Computed values

one Kr atom on free-standing monolayer h-BN with a ten-atom hole (two fused rings) whose 8 rim atoms each carry one H, the relaxed defect's two sides differ, and one is called the upper by transition-state theory on r2SCAN+rVV10 (remark: not checked against measurements; rough, by a factor of ten or more; no tunnelling) -> log10 k (through-sheet barrier-crossing rate k in s⁻¹ per opening, from gas at 1 bar, 25 °C) -0.2, log10(A/s⁻¹) for barrier crossing through the sheet, per pore, from the gas at 1 bar and 25 °C 6.0, log10 k (through-sheet barrier-crossing rate k in s⁻¹ per opening, from gas at 1 bar, 400 °C) 3.4, log10(A/s⁻¹) for barrier crossing through the sheet, per pore, from the gas at 1 bar and 400 °C 6.2
an adlayer of SiCl on Si-terminated HfSi(210) (axes b < c < a), 1.07 nm² cell by rev-vdW-DF2 (remark: lies above a mixture of thinner and denser layers in rev-vdW-DF2) -> work function at an adsorbate density of 5.6 nm⁻² 5.43 eV, Bader net charge per adsorbed species (mean) at 5.6/nm² -0.34 e
amorphous SiO2 with an OH coverage of 4.1 nm⁻², etch step (*O)3Si(OH) + HI(g) → (*O)3SiI + H2O(g) (HI replacing OH), initial Si site coordination: 4 O at 1.59/1.61/1.64/1.65 Å, A_cell = 1.45 nm² by r2SCAN+rVV10 (remark: one patch of a glass that a learned potential made; one site of one small amorphous model; the surface is metastable, as it has a lower form) -> r(Si-I) at the TS, bond formed 2.57 Å, r(O-H) at the TS, bond formed 0.97 Å, r(I-H) at the TS, bond broken 2.77 Å, r(Si-O) at the TS, bond broken 2.31 Å, lower bound on the imaginary-mode wavenumber of the transition state 108 cm^-1
loss of one H atom from adsorbed AlH3I to the surface, forming AlH2I* and H*, on Al-terminated CuAl2(001) (θ phase) by optB88-vdW//rev-vdW-DF2 (remark: this method puts whole depositions too far uphill) -> energy change of the surface reaction, each species adsorbed on its own 0.28 eV
2H-MoS2 (space group P63/mmc), C on S's site next to C on S's site, 2H polytype, at the measured lattice, charge 0 by DFT (r2SCAN) (remark: such values missed their lab check, which had only other elements) -> Mo 3d binding-energy shift from the defect-free crystal in the initial-state approximation (average of 3 atoms 1.8 Å from the defect center) -0.40 eV, S 2p binding-energy shift from the defect-free crystal in the initial-state approximation (average of 12 atoms 3.5 Å from the defect center) -0.16 eV
an O vacancy near the interface of HfO2/SiO2 on Si(110), 1.0 Å into the amorphous SiO2 from interface 2, the first interface of SiO2 with HfO2, at a site bonded to 2 Hf + 1 Si by hybrid DFT (HSE06) (remark: one site in one model; one charge is only metastable; includes a wider rearrangement of the stack; this method missed its lab check; includes rebonding) -> configuration-coordinate difference ΔQ between the +2 and 0 charge states 15.3 amu^½ Å
reaction Ru(CH3C(O)CHC(CH2)O)(acac)2* → Ru(acac)2* + CH3C(O)CHC(CH2)O* on Ru(10-15), acac: acetylacetonate by harmonic transition-state theory on RPBE//rev-vdW-DF2 -> log₁₀ of the forward rate constant k_f (s⁻¹) at 200 °C 10.5, log₁₀ of the forward rate constant k_f (s⁻¹) at 300 °C 11.1, log₁₀ of the forward rate constant k_f (s⁻¹) at 400 °C 11.6, log10 of the reverse rate constant in s⁻¹ at 300 °C, per site at unit coverages -1.7
•Si≡N3 defect near the interface of Si3N4 on polar-face Al0.25Ga0.75N, 1.0 Å into the amorphous Si3N4 from interface 2, the N face, (000-1), of Al0.25Ga0.75N against Si3N4, total charge +1, reaction: Si-H + H on an anion → bare Si + H2 by HISS (remark: one path at one site in one model; the bonds that change differ from those named; not checked against measurements) -> initial state energy (E_IS) with respect to the isolated neutral DB, gaseous H2 and a hole at the Al0.25Ga0.75N valence band edge -5.11 eV, E(TS) − E(neutral DB) − E(H2, gas) − E(hole at Al0.25Ga0.75N VBM) -3.13 eV
amorphous Si3N4 with 4.3 NH2 and 4.3 NH per nm², band of the antisymmetric N-H stretch of NH2 bonded to Si (the lower in wavenumber of 2 such; 2 modes per cell), 1.2 nm² cell by rev-vdW-DF2 (remark: such values missed their lab check in r2SCAN+rVV10; one small patch, and a learned potential made the glass) -> intensity-weighted ⟨ν̃_harm⟩ 3458 cm^-1
dissociative electron capture by gaseous GeH2(NH3) to form atomic hydrogen and GeH(NH3)⁻ (a loose cluster of fragments) by CCSD(T)//ωB97X-D3(BJ) (remark: not checked against measurements) -> thermodynamic threshold energy at 0 K 2.44 eV
gas-phase dissociation BH2(NHtBu) → BH2 + NHtBu by ωB97M-V//ωB97X-D3(BJ) (remark: not checked against measurements) -> bond strength (BDE, 0 K) 5.90 eV
entrance-channel complex of the gas-phase MoO2Br2 + Zn(C2H5)2 → MoO2(C2H5)Br + Zn(C2H5)Br exchange reaction, spin multiplicity 1 by r2SCAN-D4//ωB97X-D3(BJ) (remark: not checked against measurements) -> 298 K enthalpy referenced to the isolated reactants -24.7 kJ mol⁻¹
the aqueous oxidation of the Si-Si bond of SiH2(OH)-SiH2SiH3 (a cluster model of silicon) by peracetic acid, 3 further explicit waters, etchant at 1 mol/L, multistep oxidation by r2SCAN-D4/SMD//B3LYP-D4 (remark: this method missed its lab check) -> Δ‡G at 25 °C (greatest increase from the reactants or any preceding local minimum) 60.3 kJ mol⁻¹, log10(k_Eyring/s⁻¹) per bond at 25 °C with 1 mol/L etchant 2.2
N_O defect in melt-quenched amorphous InGaZnO4 (quench rate: 270 K/ps), O site with d(O–Zn) = 1.93 Å and d(O–In) = 2.06, 2.13 Å in the defect-free cell by hybrid DFT (HSE06) (remark: a learned potential made the glass; not checked against measurements, and a related check on crystals missed; the RPA puts such levels lower in energy; one site in one model; includes a lasting rearrangement of the glass) -> E_CBM - E(+1/−1) 0.42 eV
hexagonal GaN, iron at an interstitial site (Fe_i), charge +3, spin 5/2, about C3v symmetry, nucleus: N with 1 Fe at 1.94 Å and 4 Ga at 2.05 to 2.15 Å, 1.94 Å from the atom with the most spin, mean of 3 alike by hybrid DFT (HSE06) -> principal component of A(¹⁴N) with the smallest absolute value 4.93 MHz, nitrogen-14 hyperfine interaction tensor eigenvalue with the middle absolute value 5.50 MHz, ¹⁴N HFC tensor principal value of greatest magnitude 5.94 MHz, core-polarization contribution to the ¹⁴N isotropic hyperfine coupling constant -2.52 MHz
Si(001)-(2×1):H surface, apart from the reacting sites, reaction SiH3Cl(g) → SiH3* + Cl* (dissociative adsorption; SiH3 goes to the Ge atom and Cl to the Si atom) at neighbouring atoms of two dimers in one row (bare Si and bare Ge), periodic surface cell, 2.36 nm² by transition-state theory on RPBE//r2SCAN+rVV10 (remark: r2SCAN+rVV10 missed its lab check on barriers) -> log rate (base 10, s⁻¹ per free site) with the gas at 1 Torr as the initial state, at 400 °C -1.1, log rate (base 10, s⁻¹ per free site) with the gas at 1 Torr as the initial state, at 600 °C -0.3, log rate (base 10, s⁻¹ per free site) with the gas at 1 Torr as the initial state, at 800 °C 0.2, log rate (base 10, s⁻¹ per free site) with the gas at 1 Torr as the initial state, at 1000 °C 0.6
Hf0.5Zr0.5O2 (polar orthorhombic, Pca2_1) co-doped with La on 12.5% and Ce on 6.25% of cation sites, with charge-compensating vacancies on 3.12% of the O sublattice, zero stress, one Hf13Zr13La4Ce2O62 special quasirandom structure (SQS) by r2SCAN+rVV10 (remark: the polar phase is strongly distorted) -> volume/cation 35.27 Å3, average polar anion displacement relative to the fluorite structure 0.182 Å
a-Ga-Zn-O (cation ratio Ga:Zn = 2:1), Zn atom (bonded to 4 O; 3.58 Å from the defect) at an O vacancy (charge 0; the missing O was bonded to 2 Ga and 2 Zn; nearest metals Ga at 1.4 Å, Ga at 1.6 Å, Zn at 2.1 Å, Zn at 2.6 Å and Ga at 3.4 Å) by LAK on r2SCAN geometries (remark: such values missed their lab check; a learned potential made the glass) -> ⁶⁷Zn quadrupole coupling constant (C_Q) 29.9 MHz
CF2 adsorbed on bare Ni(111), coverage 1.20 per nm², intact by r2SCAN+rVV10 (remark: this method missed its lab check) -> adsorption energy (negative if bound) -2.62 eV
Pt2Li (space group Fd-3m, #227), after r2SCAN structural relaxation by r2SCAN+SOC -> areal ballistic conductance for transport normal to the (001) plane 0.564 ×10¹⁵ S/m², areal ballistic conductance for transport normal to the (110) plane 0.566 ×10¹⁵ S/m², areal ballistic conductance for transport normal to the (111) plane 0.542 ×10¹⁵ S/m²
one V atom on free-standing monolayer 1T-PtSe2 with one Se vacancy in the upper face by HSE06+rVV10 on r2SCAN+rVV10 geometries (remark: the same calculation in r2SCAN+rVV10 missed its lab check) -> penetration transition-state energy vs. free atom -2.34 eV, energy difference between the penetration transition state and an adatom on the pristine sheet, positive if the transition state is higher 0.35 eV
bare α-Al2O3(0001), N atom (in H8NSi3; bonded to 3 Si, and to Al of the surface) of reacted trisilylamine (split into H8NSi3 (on Al and O) and H (on Al)), coverage 0.73 per nm² by HSE06 ΔSCF on r2SCAN+rVV10 geometries (remark: not checked against measurements; other products may be lower) -> ΔBE(N 1s) vs. gas-phase SiH3(NSi2H6) (reference N bonded to 3 Si) -1.22 eV
diamond cubic Si, platinum substitutional (PtSi), ground-state structure at each charge state q by hybrid DFT (HSE06) -> isotropic elastic dipole in charge state +2 with the Fermi level at the VBM (positive for lattice expansion) -0.5 eV
amorphous HfO2 with 6.7 OH per nm², reaction Hf(NEtMe)4 → HfC12H32N4(H)* (in which the surface's O-H bond parts, with what it took from the surface in brackets; Hf(NEtMe)4 = tetrakis(ethylmethylamido)hafnium) at a full inhibitor layer of acetic acid (bound by AcOH + OH* → C2H3O2* + H2O; 6.7 per nm²), less one molecule per cell,, 1.19 nm² cell, gas at 10 Pa by transition-state theory on r2SCAN+rVV10 (remark: not checked against measurements; crowded by its periodic images; one patch of a glass that a learned potential made; the product can fall back, so it assumes a further step that takes 1 s; with estimated vibrations) -> log10(r_net / s⁻¹) per site at 150 °C, competing reactions neglected -5.7, log10(r_net / s⁻¹) per site at 250 °C, competing reactions neglected -5.9, log10(r_net / s⁻¹) per site at 350 °C, competing reactions neglected -7.2
a-InGaZnO (In:Ga:Zn = 2:1:3), O atom (bonded to 1 In and 3 Zn; 2.98 Å from the defect) at interstitial H (charge -1; as a hydroxyl; nearest metals Zn at 2.4 Å, Zn at 2.6 Å, In at 2.7 Å, In at 2.7 Å and Zn at 2.8 Å) by HSE06 on r2SCAN geometries (remark: such values missed their lab check; a learned potential made the glass; it may ionize in a larger cell; metals trap two of the electrons, and in HSE06 such forms are almost never as stable as charge +1; includes a lasting rearrangement of the glass) -> ¹⁷O C_Q 2.82 MHz
InMe2Cl adsorbed on bare Cu(111), coverage 1.14 per nm², reacted: split into InCH3 (on Cu), CH3 (on Cu) and Cl (on Cu), 1 In-C and 1 In-Cl bonds opened by r2SCAN+rVV10 -> Bader net charge of the original adsorbate -0.52 e, change in surface work function due to the adsorbate -0.74 eV
AlN(0001) with 0.75 ML NH2 + 0.25 ML NH3 on the surface Al atoms, reaction Mo(PhEt)2 → Mo(PhEt)* + PhEt (Mo(PhEt)2 = bis(ethylbenzene)molybdenum), in-plane cell area 1.00 nm², pressure of the gas 10 Pa by transition-state theory on HSE06-D3(BJ)//r2SCAN+rVV10 (remark: r2SCAN+rVV10 missed its lab check on sticking probabilities; a lower path may exist; a structure isn't fully relaxed; from a constrained structure, not a true saddle; the polar slab has an unscreened field; with estimated vibrations) -> log10 of the reactive uptake coefficient at 250 °C -13.2
cassiterite (SnO2), oxygen self-interstitial (O_i), ground-state structure at each charge state q by DD-r2SCAN (remark: not checked against measurements) -> defect relaxation volume for q = 0 5.7 Å3, dE_f/dε for biaxial strain in the (001) plane, tension positive, q = 0 -50 meV/%, formation energy change per unit tensile strain under [100] uniaxial stress, defect charge 0 -10 meV/%
clean TiN(100) surface, tricarbonyl(2,3-dimethylbutadiene)ruthenium adsorbed on a full inhibitor layer of acetic acid (bound by AcOH → C2H3O2* + ½ H2; 5.6 per nm²), simulation cell cross-section 1.78 nm² by optB88-vdW//r2SCAN+rVV10 (remark: not checked against measurements; its electronic state is in doubt) -> non-dissociative adsorption energy (negative if bound) -0.55 eV
dissociative electron capture by gaseous MnI3 to give MnI2 + I⁻ by r2SCAN-D4//ωB97X-D3(BJ) (remark: not checked against measurements) -> thermodynamic threshold energy at 0 K -1.99 eV
aqueous-phase reaction of HF, aided by H3O⁺, with the silicon nitride model compound Si(NH2)2F-NHSiH3 to break the Si–N bond, 3 more waters included explicitly, 1 mol dm⁻³ etchant with its components already associated, proceeds associatively by ωB97M-V/C-PCM//B3LYP-D4 (remark: this method missed its lab check; the change with temperature is unreliable; probably overstates the barrier, as another protonated group would leave first; ωB97M-V's Si-N barriers are far below those from measured etch rates) -> log10 of the Eyring rate constant per bond (s⁻¹) at 80 °C and 1 M preassociated etchant 7.6
gas-phase elimination of an atomic bromine anion from SiFClBrI⁻ to leave SiFClI by ωB97M-V//ωB97X-D3(BJ) (remark: not checked against measurements) -> E_diss at 0 K 1.91 eV